With DFT-r2SCAN, we obtain for tetragonal rubidium yttrium fluoride Rb3YF6 (space group I4/m) a formation energy per atom of -3.5 eV/atom.